Calculated properties

formula  space group  case  method  result
Ti$_{4}$Nb$_{3}$Pd  Pmmm  neutral antisite Pd on the Nb sublattice (site 1 of 2), 32-atom supercell, referenced to the pure elements  r2SCAN meta-GGA  defect formation enthalpy ΔH$_{f}$ -1.59 eV
germanium selenide (GeSe)  C2/m  -  rev-vdW-DF2  polycrystalline shear modulus in the Voigt-Reuss-Hill approximation 19.28 GPa; VRH Young's modulus 47.66 GPa; ν$_{H}$ 0.236
Zr$_{2}$Se  P6$_{3}$/mmc  (11$\bar{2}$0) face, slab thickness = 6.9 Å  r²SCAN+SOC  work function 3.55 eV
Pd$_{2}$Au$_{2}$AgCu$_{2}$  C2/m  neutral Au monovacancy, simulation box of 28 atoms  HSE06 hybrid DFT  density of states N(E) averaged over approximately E$_{F}$ ± 0.4 eV 0.221 states/eV per atom